Computed values

Calculations on Tm3O3(BO3) (P2_1/m) with PBE (remark: 4f moments left out) yield a total magnetic moment per atom of 0.00 μB/atom.
With r2SCAN+rVV10, we obtain for Na3TaTe4 (P-43m) a computed band gap of 2.16 eV.
With r2SCAN, we obtain for MoRe3Co2P3 (Amm2) (NSP calculation) an E_form of -0.30 eV/atom.
Calculations on Cr2VMoO8 (Cm) with r2SCAN+U yield a computed band gap of 0.53 eV.
With r2SCAN, we obtain for ScHfW2B6 (Amm2) a total magnetic moment per atom of 0.00 μB/atom.
Calculations on TaSCl (P6_3mc) with r2SCAN+rVV10 yield a total magnetic moment per atom of 0.00 μB/atom.
With r2SCAN, we obtain for Cu2ZnGeSe4 (P-42c) an E_form of -0.44 eV/atom.
With r2SCAN+rVV10, we obtain for Hf4SiAsTe3 (R3m) a ρ_calc of 9.30 g/cm³, a formation energy with respect to competing phases of 84 meV per atom, a cohesive energy (E_coh) of 5.59 eV/atom and a total density of states (TDOS) at EF of 0.48 per eV per atom.
With r2SCAN+U, we obtain for MnFeO2(OH)2 (P2_1) a total magnetic moment per atom of 0.00 μB/atom.
With PBEsol, Reuss's bound at 300 K, we obtain for PaGe3 (Pm-3m) a BR (300 K, PBEsol) of 112.4 GPa.
With r2SCAN+rVV10, we obtain for PbOsCl6 (R-3) a largest atomic magnetic moment of 1.13 μ_B and a magnetisation μ0M of 0.00 T.
With PBE, we obtain for La2NiO3F2 (Cccm) a ρ_calc of 6.46 g/cm³, a formation energy with respect to competing phases of 176 meV per atom and a cohesive energy (E_coh) of 6.03 eV/atom.
Calculations on K2Ag3InTe4 (P4_2/mcm) (element: K) with a learned potential, harmonic, on a structure that the potential relaxed and DFT didn't yield a wavenumber of the lowest-lying q = 0 optical phonon computed with an ML potential (negative for an unstable mode) of 15 cm-1, an ω_max(Γ) (MLIP, no LO-TO splitting) of 175 cm-1, a MLIP-predicted frequency of the softest cell-doubling mode (negative for an unstable mode) of 8 cm-1, a largest imaginary phonon frequency from a machine-learning potential (given as negative, 0 if none) of 0 cm-1, a MLIP maximum phonon frequency of 175 cm-1 and a first moment of the normalised phonon DOS from a machine-learned potential of 85 cm-1.
Calculations on Rb2MgZnBr6 (P4/m) with r2SCAN yield an E_form of -1.59 eV/atom.
Measurements on MnHAsO4 (phase not stated) find a formation enthalpy of -1102.5 kJ/mol (single crystal, 298.15 K). With r2SCAN+U, we obtain for MnHAsO4 (P2_1/m) an E_form of -1.50 eV/atom.
With r2SCAN+rVV10, we obtain for double perovskite Ba2YBiO6 (Fm-3m) a computed lowest direct bandgap of 2.94 eV.